[HSE06 on r²SCAN geometries] a-InGaZnO₄, O atom (bonded to 1 In, 1 Ga and 1 Zn; to 1 In, 1 Ga and 2 Zn without the defect; 2.77 Å from the defect) at interstitial H (charge +1; as a hydroxyl; nearest metals Zn at 2.3 Å, Zn at 2.6 Å, Zn at 2.6 Å, Zn at 2.7 Å and Ga at 2.8 Å) (remark: such values missed their lab check; a learned potential made the glass): ¹⁷O quadrupolar coupling constant C_Q = 4.10 MHz